1. tantalum disulfide (TaS2) [Fmm2, No. 42], on the lattice of CrS2: r2SCAN+D3(BJ) calculated VBM–CBM gap 0.00 eV
2. PtAgRu6 [P4/mmm]: r2SCAN+SOC density of states within about 0.2 eV of the Fermi energy 1.250 states/eV per atom
3. Ga2B5As2Sb5 [R3m, No. 160]: PET-OMat-S (machine-learned potential) elastic stiffness c44 36.76 GPa, ν (Hill average) 0.286, Vickers hardness predicted by an empirical model 6.019 GPa, longitudinal sound speed in the polycrystalline material 4.823 km s⁻¹, aggregate shear-wave velocity VS 2.639 km s⁻¹, θD^el 324.2 K
4. nickel antimonide (Ni3Sb) [P63/mmc, No. 194], at 10 GPa: LAK density of states within about 0.2 eV of the Fermi energy 0.686 states/eV per atom